With LDA, we obtain for VTe₂ (P3̄m1, #164) (remark: doubtful) a formation energy per atom of -0.33 eV per atom.

With PET-OMat-S (machine-learned potential), we obtain for MgTlBiCl6 (P312) a formation energy per atom of -1.50 eV per atom.

Calculations on TiMnF₆ (R3̄, #148) with r2SCAN yield a formation energy per atom of -3.42 eV per atom.

Calculations on Sr3Ag2Mg2P4 (P-3m1) with r2SCAN+SOC yield a formation energy per atom of -1.01 eV per atom.

Calculations on Cu₂SrP (I4̄m2, #119) with r2SCAN yield a formation energy per atom of -0.47 eV per atom.

Calculations on Zn₂Cd₂MgO₅ (Imm2, #44) with PBEsol yield a formation energy per atom of -1.50 eV per atom.

With PBEsol, we obtain for Al₂AgPtTi₂ (P6̄m2, #187) a formation energy per atom of -0.56 eV per atom.

Calculations on ZrFe4Co (R3m) with MACE-MPA-0 (machine-learned potential) yield a formation energy per atom of -0.12 eV per atom.